r2SCAN+rVV10 predicts that a surface O atom (bonded to 3 Zr, and to Hf of the adsorbate; 1.0 Å below the adsorbate-free surface's top heavy atom) beside the adsorbed product of the step O-Hf(NEtMe)3* + H2O → O-Hf(NEtMe)2(OH)* + HNEtMe (earlier: Hf(NEtMe)4 binds at O-H and loses NEtMe as HNEtMe) on hydroxylated m-ZrO2(-111) slab with 4.5 bridge-bonded OH per nm² of surface (coverage 0.75 per nm²) (remark: the product may have lower forms) has a shortest bond length O-Zr of 2.19 Å, a longest bond length O-Zr of 2.34 Å and a bond length O-Hf (to the adsorbate) of 2.18 Å.